{"compound": "initially adsorbate-free Al(100) slab with Cl added at an areal density of 18.9 nm⁻²", "system": "recoil ejection of AlCl2 from the surface, 2.353 eV recoil of AlCl₂ as a whole along the outward surface normal, 2 Al-Cl bonds to the surface, Al 1.30 Å below the highest atom, 1.27 nm² cell, 0 K, single trajectory, departing fragment = kicked atoms plus any ligands still attached, minus any atoms that broke away", "method": "r²SCAN molecular dynamics", "remark": "may be off, as the trajectory didn't conserve energy well", "F_max, restoring force on the departing fragment [eV/Å]": 1.83, "rise of the departing fragment at the greatest force [Å]": 0.76}